Computed values

otherwise H-terminated Si(110), band of the bend of SiH bonded to two Cl and Si (the higher in wavenumber of 2 such; one mode per cell) at the reacting site after the step SiHCl3(g) → SiHCl2* + Cl* (at two bonded surface atoms (bare Si and bare Si)), 1.3 nm² per periodic cell by DFT (PBEsol) (remark: not checked against measurements; the product may have lower forms) => infrared band strength per cell for out-of-plane polarisation 1.2 km/mol
amorphous SiO₂ surface with an OH density of 4.1 nm⁻², reaction O-H* + Ru(EtCp)2 → O-Ru(EtCp)* + EtCpH (Ru(EtCp)2 = bis(ethylcyclopentadienyl)ruthenium) at a full inhibitor layer of trimethoxy(phenyl)silane (bound by SiPh(OMe)3 + H* → SiC8H11O2* + CH4O; 2.1 per nm²), 10 Pa gas pressure, 1.45 nm² cell by transition-state theory on optB88-vdW//r2SCAN+rVV10 (remark: not checked against measurements; one patch of a glass that a learned potential made; the slab has a lower form; with estimated vibrations) => Arrhenius activation energy for reaction from the adsorbed state (250 °C) 2.70 eV, log10 of the forward rate constant from the adsorbed state (s⁻¹) at 250 °C -15.0, log10 of the rate constant of the reverse reaction in s⁻¹ at 250 °C 4.7, activation energy from the local Arrhenius slope for gaseous product desorption at 250 °C 0.61 eV, lg(k_des/s⁻¹) for gaseous product desorption, T = 250 °C 11.8, log10 γ (γ = reaction probability per collision) at 250 °C -25.0